DFT results

crystal, symmetry, method, lowest q = 0 optical phonon frequency ν_opt (minus sign if imaginary) [cm⁻¹]
SrGeH6, R-3m, DFT-PBEsol, -206.1